* α-cristobalite SiO$_{2}$(101) surface with 4.9 single silanol groups per nm², band of the Si-O stretch of OH bonded to Hf and Si (mixed with the motion of the slab's own bonds; one mode per cell) at the reacting site after the step O-H* + HfBr4 → O-HfBr3* + HBr, cell covering 1.6 square nanometres: rev-vdW-DF2 (remark: not checked against measurements; the product may have lower forms; less sure, as it couples to atoms that were held) out-of-plane IR intensity per cell 39 km/mol
* β-Si3N4(0001) with 6.0 NH2 and 6.0 NH per nm², band of the symmetric N-H stretch of NH2 bonded to Hf (one mode per cell) at the reacting site after the step N-HfCl3* + NH3 → N-HfCl2(NH2)* + HCl (earlier: HfCl4 binds at N-H and loses Cl as HCl), 1.5 nm² cell: r2SCAN+rVV10 (remark: not checked against measurements; the product may have lower forms) out-of-plane IR intensity per cell 0.0 km/mol
* Si(111) with each topmost Si atom capped by a single H, band of the Hf-N stretch of N bonded to two C and Hf (mixed with the rock of CH3 bonded to C; skeletal bend at N bonded to two C and Hf; 2 modes per cell) at the reacting site after the step Si-H* + Hf(NEtMe)4 → Si-Hf(NEtMe)3* + HNEtMe, cell covering 1.2 square nanometres: DFT-PBEsol (remark: not checked against measurements; the product may have lower forms; rough, from few k-points) IR band intensity per simulation cell (sum over both field directions parallel to the surface) 79 km/mol